* SiMe2(NMe2)2 adsorbed on bare Mo(110), coverage 0.89 per nm², reacted: split into SiC5H15N2 (on Mo) and CH3 (on Mo), 1 Si-C bond opened: vdW-DF2 (remark: the same calculation in r2SCAN+rVV10 missed its lab check; other products may be lower) reaction energy for chemisorption from the gas, with reaction at the surface (negative = exothermic) -0.56 eV
* 4H-SiC, Pt dopant on a Si site (PtSi), at a hexagonal (h) Si lattice site, total spin moment 3 μB in the -1 charge state and 2 μB in the -2 charge state: DFT-HSE06 (remark: such values missed their lab check) 0 K emission peak width (FWHM) for capture of a VBM hole by the -2 charge state 0.32 eV
* H2O* + Cl* -> HCl* + OH* step on the Al-terminated Al3Ti(110) slab: rev-vdW-DF2 (remark: not checked against measurements) reaction energy relative to isolated adsorbed species, without coadsorbate interactions 0.40 eV
* bare NiAl(110), surface Ni atom (bonded to 6 Al and 4 Ni, and to Si of the adsorbate; 0.1 Å below the adsorbate-free surface's top heavy atom) beside reacted SiHCl3 (split into Cl2HSi (on Ni) and Cl (on Al and Ni)), coverage 1.08 per nm²: r2SCAN on r2SCAN+rVV10 geometries (remark: other products may be lower) Ni Bader charge (ground state) -1.96 e, final-state partial charge on Ni from Bader analysis, including the charge of the core hole -1.15 e
* As in place of one Si atom in the top plane of the Si-terminated MnP-type RhSi(011) surface, axes chosen so that b < a < c: rev-vdW-DF2 (remark: this method missed its lab check on pure metals) substitution energy of As for Si (As referenced to gas-phase AsH3 minus 3/2 H2, Si to solid Si) -0.83 eV, segregation energy relative to the equivalent site 4.2 Å below the surface (negative if this site is favored) -0.73 eV
* monoclinic HfO2 (space group P21/c), Ti–F complex (Ti_Hf–F_i), charge-state-specific ground-state geometry: DFT-HSE06 (remark: the pair may not be bound; the supercell may bias an open shell's anisotropy; not checked against measurements) hydrostatic strain-induced shift in formation energy for charge state q = -3 at ΔV/V = -1.5%, with EF at the valence band maximum 157 meV, hydrostatic strain-induced shift in formation energy for charge state q = -3 at ΔV/V = +1.5%, with EF at the valence band maximum -96 meV, change in defect formation energy at -2% biaxial strain in the (001) plane for charge state -3, with the Fermi level at the VBM 243 meV, strain-induced shift in formation energy for charge state q = -3 with EF at the valence band maximum, uniaxial stress along [100], ε = -1% 107 meV, strain-induced shift in formation energy for charge state q = -3 with EF at the valence band maximum, uniaxial stress along [100], ε = +1% -106 meV
* reaction of adsorbed Cp with adsorbed atomic O to form adsorbed cyclo[CCHCHCHCH] and adsorbed OH on Ru(0001): harmonic transition-state theory on r2SCAN+rVV10//rev-vdW-DF2 (remark: the same calculation in rev-vdW-DF2 missed its lab check on barriers) log10 of the forward rate constant in s⁻¹ at 200 °C, per site at unit coverages -5.4, log10 of the forward rate constant in s⁻¹ at 300 °C, per site at unit coverages -2.2, log10 of the forward rate constant in s⁻¹ at 400 °C, per site at unit coverages 0.1, log10 of the reverse rate constant in s⁻¹ at 300 °C, per site at unit coverages 6.9
* amorphous InGaZnO4, O atom (bonded to 2 In and 1 Zn; 2.87 Å from the defect) at interstitial H (charge -1; as H on metal; nearest metals Zn at 1.8 Å, In at 1.8 Å, In at 2.6 Å, In at 3.2 Å and Ga at 3.3 Å): DFT-r2SCAN (remark: not checked against measurements; a learned potential made the glass; usually not the lowest form at this charge; includes a lasting rearrangement of the glass; without the cell's charged background, about 0.2 eV higher per unit of positive charge; with the core hole its sign may differ) initial-state O 1s core-level shift (CLS) from the mean O binding energy in the defect-free film -0.43 eV, initial-state contribution to the O 1s binding energy shift, referenced to the same atom with no defect present 0.19 eV
* polar o-HfO2 with 6.25% of the cations replaced by Sc and 1.56% of the O sites left vacant as compensation, (001) film, -3% biaxial strain, one Hf30Sc2O63 SQS: DFT (LDA) (remark: not checked against measurements) a lattice parameter 5.019 angstrom, unit-cell edge b 4.827 angstrom, unit-cell parameter c 5.119 angstrom
* quartz (SiO2) (space group P3221), C–Zr complex (CO–ZrSi), charge +2, atom: Zr with 5 O at 1.88 to 2.57 Å and 1 C at 2.24 Å, part of the defect: PBEsol ΔSCF on r2SCAN geometries (remark: such values missed their lab check, which had only other elements) Zr 3d core-level binding energy shift relative to substitutional Zr on the Si site in charge state 0 2.05 eV
* gaseous TiF4(NH3)⁻, doublet, anion of: amminetetrafluorotitanium: ωB97X-D3(BJ) highest F Hirshfeld spin population 0.03, Hirshfeld spin population of the ammine ligand 0.02
* clean Cu(111) surface, O atom (bonded to H and C, and to Cu of the surface) of intact adsorbed BuOH, adsorption density 1.14 nm⁻²: r2SCAN+rVV10 internuclear distance of the oxygen-hydrogen bond 0.97 angstrom, internuclear distance of the oxygen-carbon bond 1.45 angstrom, length of the O-Cu bond to the substrate 2.17 angstrom, vertical distance above the highest heavy atom of the adsorbate-free surface 2.3 angstrom